Calculated properties

With r2SCAN, we obtain for monoclinic Nb5Mo5Si6 (Cm, monoclinic) an average energy of a set of vacancies of 1.93 eV.
With r2SCAN+rVV10, we obtain for orthorhombic nitrosyl fluoride (P212121, orthorhombic) an enthalpy of formation of -0.51 eV atom⁻¹.
With r2SCAN+rVV10, we obtain for the monoclinic CuCd2InSe4(10-1) surface (Cm, monoclinic) a specific surface energy of 0.51 J/m2.
Calculations on tetragonal gadolinium vanadate (I41/a, tetragonal) with HSE06, on the structure from r2SCAN, of the electrons alone, at long wavelengths yield an optical birefringence of 0.079 and an optical refractive index of 2.085.
With HSE06 without dispersion (on r2SCAN+D4's structures), we obtain for trigonal AlGeSe3 (P-31m, trigonal) (scheme: MBD-FI, parts: layers) a HSE06 interlayer binding energy without van der Waals correction of -1.8 meV/Å^2.
With r2SCAN, we obtain for the hexagonal Hf3Ti2Ge3(10-11) surface (P63/mcm, hexagonal) a specific surface energy of 2.17 J/m2.
With HSE06, as a correction to r2SCAN+rVV10, we obtain for the orthorhombic CuInSnS3(010) surface (Cmc21, orthorhombic) an IP (HSE06, most stable facet) of 4.92 eV and an E_vac − EC (HSE06) of 3.49 eV.
With r2SCAN, we obtain for monoclinic Mn2RhSe4 (C2/m, monoclinic) an enthalpy of formation of -0.68 eV atom⁻¹.